| Formula | Space group | Method | Result |
|---|---|---|---|
| VOBr2 (vanadium(IV) oxybromide) | Imm2 | r2SCAN+D4 | density 4.37 g/cm³ |
| Fe2Ge | P6/mmm | r2SCAN | density 6.94 g/cm³; cohesive energy 4.16 eV/atom; states at Fermi level 0.585 per eV per atom |